Simulation summary

We ran r2SCAN+rVV10 on tetragonal KPt₂B (P4/mmm) and found that its formation energy is -0.23 eV per atom.

When orthorhombic HfFeCo (Imma) is calculated with r²SCAN, the mean energy of a set of vacancies is 2.37 eV.